RPBE predicts that (22-45)/(22-45) symmetric tilt interface with common [1-100] axis between two grains of hcp Hf (remark: the same calculation in r2SCAN missed its lab check; may depend on the cell's size; the boundary is a wide layer) has a GBE (grain boundary energy) of 0.860 J m-2.
RPBE predicts that the Σ61 (954)[-111] symmetric tilt grain boundary in bcc Mo (remark: the same calculation in r2SCAN missed its lab check) has a GBE (grain boundary energy) of 1.347 J m-2.
RPBE predicts that the Σ29 (520)[001] symmetric tilt grain boundary in CsCl-type RhAl (remark: not checked against measurements) has a GBE (grain boundary energy) of 1.398 J m-2.
r2SCAN gives the Σ25 (430)[001] symmetric tilt grain boundary in bcc W (remark: this method missed its lab check) a grain boundary energy (γ<sub>gb</sub>) of 2.173 J m-2 and an interfacial excess volume per unit area of 0.19 angstrom.
r2SCAN gives the Σ93 (825)[11-2] symmetric tilt grain boundary in fcc Rh (remark: this method missed its lab check) a grain boundary energy (γ<sub>gb</sub>) of 1.564 J m-2 and an interfacial excess volume per unit area of 0.32 angstrom.
PBEsol gives the Σ13 (320)[001] symmetric tilt grain boundary in rock-salt TiN (remark: not checked against measurements) a GBE (grain boundary energy) of 2.161 J m-2.
r2SCAN predicts that the Σ35 (513)[11-2] symmetric tilt grain boundary in diamond-cubic Si (remark: not checked against measurements) has a GBE (grain boundary energy) of 0.454 J m-2 and a grain boundary excess volume per unit area of 0.10 angstrom.
RPBE predicts that the twin boundary on (43-72) in hcp Ru (remark: the same calculation in r2SCAN missed its lab check) has a GBE (grain boundary energy) of 1.922 J m-2.